Formula & Space group & Case & Method & Remark & Result \\
\hline
an extra Co atom in amorphous MgAl2O4 & - & charge +3, Fermi level at mid-gap, mean over cells' lowest sites & DD-PBE0 on r2SCAN geometries & not checked against measurements; a learned potential made the glass & solution energy (atomic Co reference) -0.75 eV \\
isolated Co_ad on Pt(111) with a 1/4 ML C adlayer & - & - & RPBE & the same calculation in r2SCAN+rVV10 missed its lab check on metal adatoms; the added element's arrangement is assumed & E$_{ad}$, free-atom reference (negative for exothermic adsorption) -3.356 eV \\
low-density amorphous InGaZnO$_4$ (5.24 g/cm³) & - & Ga atom (bonded to 4 O; 3.28 Å from the defect) at an O vacancy holding one H (charge -1; as H on metal; the missing O was bonded to 1 In, 1 Ga and 1 Zn; nearest metals Ga at 1.5 Å, Zn at 1.7 Å, In at 2.3 Å, Zn at 3.0 Å and Zn at 3.3 Å) & DFT (r2SCAN) & such values missed their lab check; a learned potential made the glass; it may ionize in a larger cell; metals trap two of the electrons, and in HSE06 such forms are almost never as stable as charge +1; the sign means little, as η is near 1 & ⁷¹Ga C_Q 10.4 MHz; EFG tensor asymmetry 0.94 \\
reaction AlCl* → Al* + Cl* on Al/Cu-terminated η2-CuAl(001) (axes b < c < a) & - & - & r2SCAN+rVV10//rev-vdW-DF2 & this method puts whole depositions too far uphill & ΔE of reaction with adsorbates at infinite separation -0.07 eV \\
a bilayer of ZrSSe (Se-Zr-S from the bottom) on ZrS2 in AbC CaB stacking & - & sites lettered from the bottom, anions in capitals, strained to a common lattice & HSE06-D3(BJ) on r2SCAN+rVV10 geometries & not checked against measurements; sensitive to the layer spacing, which this method didn't relax & ΔE relative to AbC AbC stacking 125.92 meV per unit cell \\
rhombohedral lanthanum aluminium oxide & R-3c & substitutional Fe impurity at the Al site, spin-polarized, total moment 5 μB at charge state 0 and 4 μB at charge state -1 & HISS & such values missed their lab check & energy released on relaxing charge state 0 from the equilibrium geometry of charge state -1 to its own 1.10 eV; Huang–Rhys factor S for relaxation in charge state 0 from the geometry of charge state -1 23; effective harmonic phonon energy of the q = 0 potential energy curve in the 0/-1 configuration coordinate diagram 41 meV; energy released on relaxing charge state -1 from the equilibrium geometry of charge state 0 to its own 1.09 eV; Huang–Rhys factor S for relaxation in charge state -1 from the geometry of charge state 0 23; effective harmonic phonon energy of the q = -1 potential energy curve in the 0/-1 configuration coordinate diagram 40 meV \\
reaction Ru(Me-amd)2(CO)2* → Ru(Me-amd)2(CO)* + CO* on Ru(0001) precovered with 23.9 B per nm² & - & 1.59 nm² cell, Me-amd: N,N'-dimethylacetamidinate & rev-vdW-DF2 & this method missed its lab check on clean surfaces' barriers; the barrier may be too high, as the path starts above the reactants' lowest state; the surface itself rearranges; the search may have missed a lower arrangement of the layer; the clean surface was searched harder than the layer; it binds differently on the clean surface & change in transition-state energy from the clean surface, with both energies relative to the gas 4.47 eV \\
ordered Hf$_{0.5}$Zr$_{0.5}$O$_2$ & Pc & substitutional Si impurity at the Hf site complexed with a native O interstitial, polar orthorhombic phase, Hf and Zr in alternate (001) planes, charge -1, spin 1/2, about C1 symmetry, nucleus: Zr with 8 O at 2.13 to 2.45 Å, 2.29 Å from the atom with the most spin & r2SCAN on HSE06 geometries & this charge is never the stable one; the isotropic part is numerically unsure by about 3 MHz; the isotropic part lacks core polarization; in a test radical the isotropic part was over 25% off the all-electron value & isotropic ⁹¹Zr HFCC 9.03 MHz \\
hydrogenated amorphous silicon, with 10% H (modelled as H12Si108) & - & reaction Si-Si + HCl → Si-Cl + H-Si of one molecule with one Si-Si bond, at one 2.29 Å bond picked as typical, with the attacked Si bonded to 1 H and 3 Si, and the leaving Si to 4 Si at angles of 103°, 113° and 123° to the bond & transition-state theory on r2SCAN+rVV10 & not checked against measurements; a learned potential made the glass; some cells of the glass have a lower form; the attacked bond doesn't fully break; no tunnelling or back reaction & log10 of the reaction rate per bond in s⁻¹ at 400 °C, in equilibrium with the gas at 1 bar -2.3; log10 of the reaction rate per bond in s⁻¹ at 900 °C, in equilibrium with the gas at 1 bar 1.3 \\
HCOOH* → HCO* + OH* on (CH$_3$)$_3$CN-precovered Mo(110) (1.7 (CH$_3$)$_3$CN/nm²) & - & 1.75 nm² surface supercell & r2SCAN+rVV10//rev-vdW-DF2 & the same calculation in rev-vdW-DF2 missed its lab check on clean surfaces' barriers; any barrier to entering the layer is left out & transition-state energy relative to the gas-phase reactant -1.71 eV \\
hydroxylated rutile SnO$_2$(110) with surface densities of 4.7 terminal and 4.7 bridging OH per nm² & - & Cl atom (in Cl3Ti; bonded to Ti; one of 2 alike) of the adsorbed product of the step O-H* + TiCl4 → O-TiCl3* + HCl, adsorbed at an areal density of 0.78/nm² & PBEsol ΔSCF on r2SCAN+rVV10 geometries & its lab check passed, but had no case like this; the product may have lower forms & binding energy E$_b$ of the chlorine 2p3/2 level with respect to the vacuum level of the surface without adsorbates (calibrated to one measured line) 203.20 eV \\
bare β-Si3N4(0001) & - & band of the antisymmetric Si-N stretch of N bonded to three Si (mixed with the skeletal bend at Si bonded to three C and N; the higher in wavenumber of 2 such; one mode per cell) at the reacting site after the step SiMe3(NMe2) → SiMe3* + NMe2*, 1.5 nm² cell & DFT (PBEsol) & not checked against measurements; the product may have lower forms; rough, from few k-points & infrared band strength per cell, summed over the two in-plane axes 810 km/mol \\
the reaction CH3N(CH2)CH2* → CH3N(CH)CH2* + H* on Al-terminated Ni2Al3(10-11) & - & - & harmonic transition-state theory on optB88-vdW//rev-vdW-DF2 & the same calculation in rev-vdW-DF2 missed its lab check on barriers & log10 of the forward rate constant in s⁻¹ at 200 °C 2.0; log10 of the forward rate constant in s⁻¹ at 300 °C 4.2; log10 of the forward rate constant in s⁻¹ at 400 °C 5.7; 300 °C reverse rate constant per site at unit coverages, log10(k/s⁻¹) 5.0 \\
4H-SiC & P63mc & Re on C's site, 4H polytype, quasi-cubic (k) C site, charge +1, 2 unpaired electrons, Re relaxed off the site, no free-carrier scattering, 1e20 defects/cm³, averaged over directions & r2SCAN + T-matrix and Boltzmann transport & this method missed its lab check on dopants that give free carriers; the defect's scattering is probably a little low; leaves out scattering by the defect's spin or reorientation & loss of lattice thermal conductivity (LTC) at 300 K 75 %; additional thermal resistivity at 300 K 6.9 m K/kW \\
A-type lanthanum sesquioxide & - & substitutional Hf impurity at the La site complexed with a vacant O site, charge -2, spin 3/2, on the O site with 4 La at a mean 2.39 Å, about C3v symmetry, nucleus: Hf with 3 O at 2.02 Å, part of the defect, 3.41 Å from the atom with the most spin & PBEsol on HSE06 geometries & the ground state is unsure & net unpaired spin inside the atomic Voronoi polyhedron 0.261 electrons \\
extra carbon atom in an interstitial position near the Al$_2$O$_3$/SiC(0001) boundary (4H polytype) & - & a-Al$_2$O$_3$/4H-SiC(000-1) C-face, interface 2, 4.4 Å into the a-Al$_2$O$_3$, q = +2: 1 Al + 2 O neighbours, q = -2: 3 Al + 1 O neighbours & hybrid DFT (HSE06) & one site in one model; a metastable level; includes a wider rearrangement of the stack; not converged with the cell's size; this method missed its lab check; includes rebonding & mass-weighted displacement ΔQ between charge states +1 and 0 22.3 amu^½ Å \\
Ni$_3$Sn$_4$ intermetallic & C2/m & Ni$_3$Sn$_4$-type structure, b < c < a setting, β = 105°, uniaxial tension along [100], all other stress components relaxed & DFT (r2SCAN) & - & length of the most stretched Ni–Sn bond at 12.5% tensile strain 3.151 Å; length of the most stretched Ni–Sn bond at 13.1% tensile strain 3.199 Å; length of the most stretched Ni–Sn bond at 13.8% tensile strain 3.249 Å; length of the most stretched Ni–Sn bond at 14.1% tensile strain 3.292 Å; length of the most stretched Ni–Sn bond at 14.4% tensile strain 3.414 Å; length of the most stretched Ni–Sn bond at 15% tensile strain 3.459 Å \\
amorphous InGaZnO_x (In/Ga/Zn molar ratio 5/1/3) & - & In atom (bonded to 5 O; to 6 O without the defect; 1.39 Å from the defect) at an O vacancy (charge +2; the missing O was bonded to 2 In and 1 Ga; nearest metals In at 1.4 Å, In at 2.5 Å, Zn at 2.9 Å, Ga at 3.0 Å and Zn at 3.3 Å) & DFT (r2SCAN) & such values missed their lab check, which had only other elements; a learned potential made the glass; includes a lasting rearrangement of the glass & ¹¹⁵In quadrupolar coupling constant C_Q 237 MHz; EFG tensor asymmetry 0.64 \\
one Cl atom on free-standing single-layer 1H-MoS$_2$ bearing one top-face O-for-S substitution & - & where it lands from below & HSE06-D3(BJ) on r2SCAN+rVV10 geometries & - & net magnetic moment 1 Bohr magnetons; computed E$_g$ at Γ (81-atom periodic sheet) 1.41 eV \\
[WO$_2$(C$_2$H$_4$NO$_2$)(OH)$_2$]⁻(aq) & - & octahedral, singlet, ligand bound by 1 O on N and 1 carbonyl O, protonated at amide N; ligand, in any protonation state: acetohydroxamate & ωB97M-V/SMD//B3LYP-D4 with 12 explicit outer waters & - & total charge on the outer waters from IAO population analysis -0.22 e \\
gaseous PtBrF5 & - & - & r2SCAN-D4//ωB97X-D3(BJ) & the singlet is spin-contaminated, so the true gap may be twice this; strong spin-orbit coupling is left out & singlet energy relative to the triplet 11.6 kJ mol⁻¹ \\
ordered In$_{0.5}$Al$_{0.5}$P & P-4m2 & substitutional Pb impurity at the Al site & G0W0@r2SCAN + r2SCAN relaxation energies & spin-orbit coupling matters here, and is left out; not converged with the cell's size; not checked against measurements & (+1/0) thermodynamic transition level above the valence band edge 1.48 eV; (0/-1) thermodynamic transition level above the valence band edge 1.87 eV \\
bare Co(0001) & - & N atom (bonded to 2 C and Si; one of 3 alike) of intact adsorbed SiH(NMe2)3, coverage 1.19 per nm² & PBEsol ΔSCF on r2SCAN+rVV10 geometries & its lab check passed, but had no case like this; at best metastable, as a reacted form is lower; the hole is probably overscreened in this small cell & N 1s core-level binding energy (CLBE, Fermi-level reference, aligned to one measured peak) 398.96 eV \\
Ga dangling bond with three N back-bonds and added OH near the SiO$_2$ interface on the polar faces of GaN & - & interface 1 (SiO$_2$ on Ga-polar GaN(0001)), 0.7 Å into the GaN & HISS & one site in one model; the site was built around H, so may be tight; a lower structure may be missing; its depth differs with its charge; not checked against measurements & binding energy (positive if bound) relative to a free OH radical, charge +1 before and after 0.84 eV \\
Cl-covered Ge(001)-2×1 & - & reaction AsH3(g) + Cl* → AsH2* + HCl(g) (exchange with a surface group; the two bonds swap partners) at a surface Ge atom, 2.56 nm² cell & r2SCAN+rVV10 & the saddle covers only a later part of the step & d(As–Ge) at the TS (bond formed) 2.44 Å; d(H–Cl) at the TS (bond formed) 1.89 Å; TS bond length of the As–H bond that is cleaved 1.57 Å; TS bond length of the Ge–Cl bond that is cleaved 3.76 Å; lower bound on the imaginary frequency of the transition state 218 cm-1 \\
(101) surface of α-cristobalite SiO$_2$ with a single-silanol density of 4.9 nm⁻² & - & C atom (in C8H24N4O3Ta; bonded to 3 H and N; one of 7 alike) of the adsorbed product of the step O-Ta(NMe2)4* + O3 → O-Ta(NMe2)3(NMeCH2-OOOH)* (earlier: Ta(NMe2)5 binds at O-H and loses NMe2 as HNMe2), adsorbed at an areal density of 0.61/nm² & PBEsol ΔSCF on r2SCAN+rVV10 geometries & its lab check passed, but had no case like this; the product may have lower forms & binding energy E$_b$ of the carbon 1s level with respect to the vacuum level of the surface without adsorbates (calibrated to one measured line) 291.02 eV \\
β-Ga2O3 & C2/m & Fe on Ga's site next to Li on Ga's site, charge +1, spin 3, on the Ga site with 4 O at a mean 1.84 Å and the Ga site with 6 O at a mean 2.00 Å, about C1 symmetry, nucleus: O with 3 Ga at 1.85 to 2.01 Å, 5.79 Å from the atom with the most spin & hybrid DFT (HSE06) & - & p-projected spin magnetization within the atom's PAW sphere 0.136 electrons \\
bixbyite diindium trioxide & - & substitutional N impurity at the O site complexed with a substitutional Zn impurity at the In site, charge -1, spin 1/2, on the In site with 6 O at a mean 2.19 Å, about C1 symmetry, nucleus: In with 1 N at 2.16 Å and 5 O at 2.18 to 2.24 Å, 2.16 Å from the atom with the most spin & PBEsol on HSE06 geometries & - & net unpaired spin inside the atomic Voronoi polyhedron -0.003 electrons \\
the aqueous cleavage of the Si-Si bond of Si(SiH3)F2-SiH3 (a cluster model of silicon) by OH⁻ & - & 4 further explicit waters, etchant at 1 mol/L, associative path & DLPNO-CCSD(T)/CBS//B3LYP-D4 plus ωB97M-V/SMD solvation & this method missed its lab check; the change with temperature is unreliable & log10 of the Eyring rate constant per bond (s⁻¹) at 80 °C and 1 M etchant 6.7 \\
rhenium & P6$_3$/mmc & potassium impurity atoms dissolved & RPBE on r2SCAN geometries & the same calculation in r2SCAN missed its lab check on differences between solutes; may not be converged with the cell's size; this route is in doubt & equilibrium vacancy-mechanism diffusion activation energy Q, measured from its lowest-energy site 3.56 eV \\
chlorinated α-Al$_2$O$_3$(0001), with 5.1 terminal Cl and 5.1 bridging OH per nm² & - & N atom (in C9H24HfN3; bonded to 2 C and Hf, and to Al of the surface; one of 2 alike) of the adsorbed product of the step O-H* + Hf(NEtMe)4 → O-Hf(NEtMe)3* + HNEtMe, adsorbed at an areal density of 0.73/nm² & r2SCAN ΔSCF on r2SCAN+rVV10 geometries & not checked against measurements; the product may have lower forms & N 1s core-level shift relative to N bonded to 2 C and one Hf in gas-phase Hf(NEtMe)4 2.54 eV; N 1s initial-state shift vs. N bonded to 2 C and Hf in TEMAHf vapor 3.29 eV; contribution of final-state effects to the N 1s XPS shift relative to nitrogen bonded to 2 C and Hf in gaseous tetrakis(ethylmethylamido)hafnium -0.75 eV \\
vanadium aluminium carbide & P6$_3$/mmc & O$_{\mathrm{i}}$ migration, along the fastest diffusion direction, in the (001) plane & PBEsol + harmonic transition-state theory on rescaled r2SCAN geometries and vibrations & not checked against measurements; one saddle of the network is mostly a move of host atoms, with an assumed prefactor & log10 diffusivity (m²/s, T = 100 °C) -32.4; log10 diffusivity (m²/s, T = 400 °C) -20.6; log10 diffusivity (m²/s, T = 800 °C) -15.2; effective activation energy of diffusivity, −k$_B$ d(ln D)/d(1/T), at 400 °C 1.96 eV; log₁₀[D₀/(m² s⁻¹)] at 400 °C -6.0 \\